## NbAl3 (space group I4/mmm), Sb migration by the vacancy mechanism, on Al's site, paired with a vacancy of Al
RPBE on r2SCAN geometries results
remark: not checked against measurements; activation energies built on it missed their lab check
migration barrier (within the (001) plane): 1.06 eV
upper bound on the migration barrier (in all three dimensions): 1.90 eV
top of the highest hop in which the guest moves (above the lowest guest-vacancy pair): 1.01 eV